First-principles data

rev-vdW-DF2 run on iPrOH adsorbed on Ir(111), with a quarter layer of O in fcc hollows (2×2), molecularly adsorbed at 0.98 per nm² finished: shortest O_ads–Ir_surf bond distance = 2.20 angstrom
HSE06 on r2SCAN+rVV10 geometries run on wurtzite AlN alloyed with In at 16.7% of the cation sites, (0001) film biaxially strained by +3%, one Al40In8N48 SQS, P reversal in 48 f.u., lowest path found, path unconstrained finished: theoretical E_gap (at the transition state) = 3.59 eV
transition-state theory on r2SCAN+rVV10 run on clean Cu(111), reaction [C2H5S]* + Hf(NMe2)4 → NMe2* + [C2H5S]Hf(NMe2)3 (Hf(NMe2)4 = tetrakis(dimethylamido)hafnium) at a full inhibitor layer of ethanethiol (bound by EtSH → C2H5S* + ½ H2; 6.1 per nm²), lateral cell area 1.48 nm², under 10 Pa of gas (remark: not checked against measurements; a higher saddle may lie on the way; a surface atom is drawn up, over an unknown barrier; an inhibitor lifts off the surface, over an unknown barrier; from a constrained structure, not a true saddle; includes a rearrangement of the surface; the top may be a constrained point on the way into the layer; with estimated vibrations) finished: log10 of the site-normalised net rate (s⁻¹) at 150 °C, parallel reactions not considered = -36.7, log10 of the site-normalised net rate (s⁻¹) at 250 °C, parallel reactions not considered = -30.7, log10 of the site-normalised net rate (s⁻¹) at 350 °C, parallel reactions not considered = -26.6
r2SCAN+rVV10 run on α-cristobalite SiO2(101) surface with a coverage of 4.9 F/nm², etch step (*O)2SiF2 + CH3F(g) → (*O)SiF3 + *OCH3 (CH3F breaking the Si-O back bond; once the site has reacted with 1 HF), simulation cell of 1.63 nm² finished: zero-point energy term ΔZPE in the reaction barrier from the adsorbed state = -0.04 eV, zero-point energy correction to the TS energy with respect to the isolated reactants = -0.01 eV, vibrational zero-point correction to ΔE_ads of the unreacted molecule = 0.03 eV, ΔZPE_rxn (separated reactants → product) = 0.07 eV
DD-PBE0 run on N_O in a-InGaZnO4, O site with d(O–Ga) = 1.92 Å and d(O–Zn) = 1.94, 1.99, 2.06 Å in the defect-free cell (remark: a learned potential made the glass; not checked against measurements, and a related check on crystals missed; one site in one model) finished: ΔE_rxn of O vacancy filling (½N2 reference, charge 0 → -1, E_F = E_C, negative when favored) = -0.85 eV, ΔE_rxn of O vacancy filling (½N2 reference, charge +2 → -1, E_F = E_C, negative when favored) = -2.15 eV
PBE0-D3(BJ)//ωB97X-D3(BJ) run on gas-phase dipolar dissociation e⁻ + YS → Y⁺ + S⁻ + e⁻ (remark: not checked against measurements; a ground state's spin is unsure) finished: minimum energy thermochemically required for the reaction at 0 K = 9.65 eV
r2SCAN+rVV10 run on SiH(NMe2)3 adsorbed on Ru(0001), with a full layer of H in fcc hollows, molecularly adsorbed at 0.99 per nm² finished: surface preparation energy (distortion to the adsorption geometry) = 0.02 eV, deformation energy of the adsorbate = 0.03 eV, interaction energy between the deformed adsorbate and the deformed surface = -0.81 eV, nonlocal dispersion contribution to the adsorption energy = -0.66 eV
ωB97M-V/SMD//B3LYP-D4 with no outer waters and a literature proton hydration energy run on aqueous half-reaction [MoF4(H2O)2] + e⁻ ⇌ [MoF4(H2O)2]⁻ (remark: this method missed its lab check; the method's mean absolute error on like measurements is 0.49 V; a structure keeps a stray imaginary mode) finished: E° vs SHE = -0.17 V
r2SCAN+rVV10//rev-vdW-DF2 run on PF3* dissociation to PF2* + F* over the Ru/Si-terminated CsCl-type RuSi(110) slab (remark: not checked against measurements) finished: ΔE_rxn (species adsorbed separately) = 0.16 eV
rev-vdW-DF2 run on adsorbed MoO2Br2 on Mo(110) with preadsorbed O at 10.7 atoms/nm², in-plane cell area 1.12 nm² (remark: this method missed its lab check on clean surfaces; the layer rearranges into a higher form than its reference, and a lower one may exist; it may split as it lands; the layer has a lower arrangement that the search missed) finished: surface binding energy of the adsorbate, E_b (negative if bound) = -2.95 eV, ΔΔE_ads vs. clean surface (positive = weaker binding) = 2.49 eV
rev-vdW-DF2 run on the reaction CoCp(CO)2* + H* → Co(CO)2* + CpH* on Co(0001) (remark: this method missed its lab check; only an estimate, as no saddle converged) finished: barrier height from the separately adsorbed reactants = 2.20 eV
PBEsol run on TiO2:Ga,W (rutile, 2 Ga_Ti + 1 W_Ti in 8 f.u.), most stable of the configurations considered, sp. gr. C2, a ≤ b (ideal rutile axes), single domain at 0 K, cell fixed at its stress-free shape and volume (remark: the same calculation in r2SCAN+rVV10 missed its lab check; functionals disagree over twofold along one direction; functionals disagree on whether it's polar; the cell is polar, so this may be a frozen ferroelectric's response; undoped rutile TiO2 comes out much too soft) finished: smallest principal component of the static permittivity tensor = 55.5, second-largest principal static dielectric constant = 70.3, ε_static (largest eigenvalue) = 226
PBEsol ΔSCF on r2SCAN+rVV10 geometries run on clean C54-TiSi2(001), F atom (in C4F3; bonded to C; one of 3 alike) of reacted hexafluorobutadiene (split into C4F3 (on Si and Ti) and 3 × F (on Ti)), θ = 0.64 nm⁻² (remark: not checked against measurements; the thin slab distorts; the surface is metastable, as it has a lower form; other products may be lower) finished: core-level shift (CLS) of F 1s, after addition of the surface's pre-adsorption work function, with respect to F bonded to C and 1.31 Å from its heavy neighbour in the free C4F6 molecule = -4.69 eV
r2SCAN + a Boltzmann-Landauer line model run on polycrystalline fluorite CoSi2 interconnect line with a 1 nm nonconducting liner, trench twice as deep as wide, 295 K, diffuse walls, no grain boundaries (remark: not checked against measurements; some of the line model's inputs missed their lab checks) finished: linear resistance (R per unit length) of the line in a 12 nm wide trench = 657 Ω/μm
r2SCAN run on asymmetric 40.5° grain boundary (5 -14 3)/(-5 -13 6) (Σ23) in bcc W finished: distance from the center of the largest interstitial hole to the nearest nucleus = 2.15 angstrom
RPBE on r2SCAN geometries run on tantalum nitride (No. 187), copper dopant on a tantalum site (Cu_Ta), element-rich limits at μ_i = μ_i(pure element) or where a vacancy formation energy reaches zero, other compounds neglected (remark: not checked against measurements) finished: Cu impurity formation energy in the Ta-rich limit, referenced to bulk Cu = 3.72 eV, Cu impurity formation energy in the N-rich limit, referenced to bulk Cu = 1.83 eV
HISS + one-dimensional multiphonon theory with HSE06 coupling run on monoclinic hafnium oxide (No. 14), cobalt interstitial defect (Co_i), μ_tot(q = +1) = 2 μB, μ_tot(q = 0) = 1 μB, q = +1 in a metastable atomic configuration (remark: near or past the s-wave limit, so it only shows fast capture; such values missed their lab check badly, and real capture can be far faster) finished: σ_n (direct multiphonon, 300 K, q = +1) = 9.8e-14 cm²
harmonic transition-state theory on RPBE//rev-vdW-DF2 run on the reaction SiH3Cl* → SiH2Cl* + H* on Ni/Si-terminated NiSi(111) precovered with 2.6 Si per nm², 1.16 nm² cell (remark: the reactant is unbound in this method, so this means little) finished: log10(k_f/s⁻¹) at 200 °C = 6.4, log10(k_f/s⁻¹) at 300 °C = 7.3, log10(k_f/s⁻¹) at 400 °C = 7.9
r2SCAN+rVV10 run on O-deficient, Ho-doped monoclinic Hf0.5Zr0.5O2 (P21/c), 6.25% of cation sites holding Ho and 1.56% of O sites empty for charge neutrality, fully relaxed, single Hf15Zr15Ho2O63 SQS finished: mean static k value at fixed strain = 18.1, smallest principal static relative permittivity, strain-clamped = 15.3, middle eigenvalue of the static dielectric tensor at fixed strain = 18.7, highest principal static relative permittivity at constant strain = 20.2
ωB97M-V//ωB97X-D3(BJ) run on the gas-phase dissociative electron attachment e⁻ + SnH2Br → SnHBr⁻ + H (remark: not checked against measurements) finished: minimum energy thermochemically required for the reaction at 0 K = 0.13 eV
rev-vdW-DF2 run on hydroxylated α-Al2O3(0001) (15.3 bridging OH/nm²), band of the rock of CH3 bonded to N (the 3rd highest in wavenumber of 3 such; 2 modes per cell) at the reacting site after the step O-H* + SiMe2(NMe2)2 → O-SiMe2(NMe2)* + HNMe2, in-plane cell area of 1.4 nm² (remark: not checked against measurements; the product may have lower forms) finished: I_IR per cell (E ⊥ surface) = 0.0 km/mol
r2SCAN on r2SCAN+rVV10 geometries run on hydroxylated hexagonal La2O3(0001), with 10.0 OH per nm², C atom (in C2H5S; bonded to 2 H, C and S) of reacted EtSH (split into C2H5S (on La) and H (on O)), coverage 0.83 per nm² (remark: one of several forms of this termination; the surface is metastable, as it has a lower form; other products may be lower) finished: Q_Bader of C (ground state) = -0.03 e
r2SCAN run on amorphous In-Ga-Zn oxide (In:Ga:Zn = 2:3:1), Ga atom (bonded to 5 O; 3.50 Å from the defect) at an O vacancy (charge +2; the missing O was bonded to 2 Ga and 1 Zn; nearest metals Zn at 1.6 Å, Ga at 2.4 Å, Ga at 2.7 Å, Zn at 3.5 Å and Ga at 3.5 Å) (remark: such values missed their lab check; a learned potential made the glass) finished: C_Q(⁷¹Ga) = -20.6 MHz, asymmetry parameter η of the electric field gradient tensor = 0.38
r2SCAN run on Σ11 (113)[1-10] symmetric tilt grain boundary in L12 Al3Sc finished: nearest-neighbour Al–Al spacing (minimum) = 2.71 angstrom, shortest Al–Sc interatomic distance = 2.82 angstrom, nearest-neighbour Sc–Sc spacing (minimum) = 2.94 angstrom
LAK on r2SCAN geometries run on InGaZnO4 (R3m) with [Al_Zn] = 7.7×10²⁰ cm⁻³ (6.25% of all Zn sites), crystalline, Ga and Zn in distinct layers, ordered neutral dopants, lattice constants fixed at pristine r2SCAN values, SOC neglected (remark: not checked against measurements) finished: carrier group velocity at the Fermi surface divided by that of the pristine host band, corrected for the array's zone folding = 1, spectral weight of the unfolded band at the Fermi surface = 99 %, Al contribution to the band at the Fermi level = 0.2 %, projected weight of the undoped band on the atom to be replaced, at the Fermi surface = 0.5 %
RPBE//rev-vdW-DF2 run on reaction Rh(CH2CHCCH2)(Cp)* → Rh(Cp)* + CH2CHCCH2* on Rh(211) finished: energy barrier for the surface reaction from the adsorbed initial state = 0.05 eV
r2SCAN+rVV10 run on unsupported 6-cation-layer (001) slab cleaved from ferroelectric o-ZrO2 (Pca21), polarization along c, 1 Cl⁻ adsorbed on the positive surface and 1 H⁺ on the negative surface per 27 Å² cell (remark: not checked against measurements; sensitive to the arrangement of H; the k-mesh can miss a band edge) finished: IP of the P+ surface = 6.77 eV, ionisation potential at the negatively polarised face = 6.45 eV, electron affinity of the positive polar surface = 3.47 eV, electron affinity of the negative polar surface = 3.15 eV, theoretical E_gap (counting any surface states) = 3.30 eV
r2SCAN+rVV10 run on ZrF4 (β polymorph), (100) surface, reaction Zr* + 4 F* + 4 SiBr4(g) → Zr vacancy + ZrBr4(g) + 4 SiFBr3(g) at a top Zr atom (originally bonded to 6 F), surface area of 1.54 nm² per cell (remark: this method missed its lab check on which materials etch) finished: overall reaction energy per atom removed = 1.95 eV
r2SCAN run on (Na, Al)-codoped w-ZnO with Na on 16.7% and Al on 16.7% of cation sites, zero pressure, one Zn32Na8Al8O48 SQS, single-domain state (remark: not checked against measurements) finished: piezoelectric coefficient e33 = 1.10 C m⁻², piezoelectric coefficient e31 = -0.51 C m⁻², piezoelectric coefficient e15 = -0.42 C m⁻², e31,f = -1.10 C m⁻²
r2SCAN + SOC run on In9 Ni13 (No. 12), r²SCAN geometry, b < c < a setting finished: v_F (Fermi-surface average) = 3.33 ×10⁵ m/s
r2SCAN on HSE06 geometries run on 4H-silicon carbide (No. 186), vacancy–oxygen complex (V_Si–O_i), 4H polytype, charge +1, spin 1/2, on the hexagonal site of Si, about Cs symmetry, nucleus: C with 4 Si at 1.88 to 1.89 Å, 2.88 Å from the atom with the most spin, mean of 2 alike (remark: a lower, rearranged state exists; in a test radical the isotropic part was over 25% off the all-electron value) finished: ¹³C Fermi contact term a = 21.6 MHz, ¹³C anisotropic hyperfine parameter b (A∥ = a + 2b) = 4.36 MHz
rev-vdW-DF2//r2SCAN+rVV10 run on OH adsorbed on Si(100)-(2×1), with one OH and one H on each dimer, and every OH on the same side of the row, molecularly adsorbed at 0.85 per nm² (remark: not checked against measurements; at best metastable, as a reacted form is lower in r2SCAN+rVV10; a bond of the surface opens) finished: adsorption energy, negative when adsorption is favourable = -2.83 eV